- a single W adatom at a B step (with a triangular microfacet) of Re(0001): r2SCAN+rVV10 d_NN(Re) at the step foot 2.43 angstrom, Bader charge at the foot of the step 0.24 e, magnitude of the Hirshfeld-partitioned spin moment at the step foot 0.00 μ_B